Calculated properties

| formula | space group | system | functional | remark | energy of formation [eV] |
|---|---|---|---|---|---|
| BaRuPtO6 | P312, #149 | neutral interstitial copper, 27-atom supercell, elemental reference states | SevenNet-l3i5 (machine-learned potential) | doubtful | 0.0 |
| Sc2GeO5 | C2/c, #15 | neutral oxygen vacancy (site 5 of 8), 48-atom supercell, elemental reference states | OFR2 | doubtful: it includes the strain energy of another functional's geometry | 4.2 |
| Si7C3Ge4 | Cm, #8 | neutral silicon vacancy (site 7 of 7), 42-atom supercell, elemental reference states | r²SCAN | - | 1.6 |
| V12Ga3Sn | Pmmm | neutral V-on-Ga antisite (site 1 of 2), 32-atom cell, from the pure elements | HSE06 | doubtful: it includes the strain energy of another functional's geometry | 0.4 |